Computed values

elementary step *Al(N(CH3)2)F2 → *Al(N(CH3)2)F + *F on RhAl(110) (Al/Rh-terminated) by rev-vdW-DF2 => Al-F distance in the transition state (breaking bond) 3.53 Å, magnitude of the transition state's imaginary frequency (rigid slab) 39 cm-1, net Bader charge on the adsorbate in the transition state -0.50 e, zero-point correction to the forward barrier -0.02 eV
splitting of adsorbed Al(N(CH3)2)3F into surface-bound Al(N(CH3)2)3 and one fluorine adatom on the aluminum-terminated (110) face of Al3Ta by rev-vdW-DF2 => Al-F distance in the transition state (breaking bond) 2.27 Å, magnitude of the transition state's imaginary frequency (rigid slab) 79 cm-1, net Bader charge on the adsorbate in the transition state -1.50 e, zero-point correction to the forward barrier -0.08 eV
dissociation of adsorbed AlClF2 into adsorbed AlClF and F on the Al/Ir-terminated IrAl(110) surface by rev-vdW-DF2 => Al-F distance in the transition state (breaking bond) 2.95 Å, magnitude of the transition state's imaginary frequency (rigid slab) 99 cm-1, net Bader charge on the adsorbate in the transition state -0.44 e, zero-point correction to the forward barrier -0.02 eV
AlH(CH3)F* ⟶ AlH(CH3)* + F* at the Al-terminated (110) facet of γ-phase TiAl by rev-vdW-DF2 => Al-F distance in the transition state (breaking bond) 2.42 Å, magnitude of the transition state's imaginary frequency (rigid slab) 80 cm-1, net Bader charge on the adsorbate in the transition state -1.30 e, zero-point correction to the forward barrier 0.01 eV